[HSE06] pyrochlore Lu2Ir2O7, phosphorus atom occupying an oxygen lattice site (P(O)) (next to 4 Lu), substituted fraction x = 1/28 (remark: doubtful: the cells may be in different spin or electronic states, so their differences needn't come from the stated change): ΔE_sub = 8.70 eV
[MACE-MPA-0 (machine-learned potential)] TiAu2 [I4/mmm], tantalum atom occupying a titanium lattice site (Ta(Ti)), substituted fraction x = 1/9: ΔE_sub = 1.35 eV
[r2SCAN] cubic SnO2 [Pa-3], tantalum atom occupying a tin lattice site (Ta(Sn)), substituted fraction x = 1/8: ΔE_sub = -2.80 eV
[rVV10] GeSb2Se2Te2 [Cm], sulfur atom occupying a tellurium lattice site (S(Te)) (next to 3 Ge and 3 Sb), substituted fraction x = 1/12: ΔE_sub = -0.33 eV
[HSE06] Sr2AlNbO6 [Fm-3m], Zn substituting for Al, 1 in 4 (remark: doubtful: it includes the strain energy of another functional's geometry): ΔE_sub = 7.30 eV
[r2SCAN] FeSi-type RuSi, chlorine atom occupying a silicon lattice site (Cl(Si)), substituted fraction x = 1/16: ΔE_sub = 4.22 eV
[PBEsol] La2Ni2Ga [C2/c], indium atom occupying a gallium lattice site (In(Ga)), substituted fraction x = 1/6: ΔE_sub = 0.39 eV
[PET-OMAD-S (machine-learned potential)] Sr2AgGeSi2 [Fmmm], gallium atom occupying a silicon lattice site (Ga(Si)), substituted fraction x = 1/8: ΔE_sub = 0.07 eV
[PET-OMAD-S+D3(BJ) (machine-learned potential)] Cd5HgS4Te2 [P1], selenium atom occupying a sulfur lattice site (Se(S)) (site 3 of 4), substituted fraction x = 1/16: ΔE_sub = 0.32 eV
[SevenNet-l3i5 (machine-learned potential)] WSi2C3 [P3m1], nitrogen atom occupying a carbon lattice site (N(C)) (next to 4 Si), substituted fraction x = 1/12: ΔE_sub = -1.19 eV
[r2SCAN] Hf3Zr3C2N4 [P3m1], phosphorus atom occupying a carbon lattice site (P(C)) (next to 6 Zr), substituted fraction x = 1/6: ΔE_sub = 1.23 eV
[r2SCAN] 3R-GaSe, ruthenium atom occupying a selenium lattice site (Ru(Se)) (site 2 of 2), substituted fraction x = 1/14 (remark: doubtful: it includes the strain energy of another functional's geometry): ΔE_sub = 4.59 eV
[HSE06] LaYSbBi [R3m], arsenic atom occupying an antimony lattice site (As(Sb)), substituted fraction x = 1/7: ΔE_sub = -0.48 eV
[PET-OMat-S (machine-learned potential)] Sc2HfRu3 [P-3m1], palladium atom occupying a ruthenium lattice site (Pd(Ru)) (next to 1 Hf and 7 Sc), substituted fraction x = 1/18: ΔE_sub = -1.10 eV
[r2SCAN] AgCu4 [I4/mmm], gold atom occupying a copper lattice site (Au(Cu)) (next to 12 Cu), substituted fraction x = 1/20: ΔE_sub = -0.17 eV
[PBEsol+D3] BaGa2Se4 [Cccm], I substituting for Se (site 1 of 2), 1 in 16 (remark: doubtful: it includes the strain energy of another functional's geometry): ΔE_sub = 0.97 eV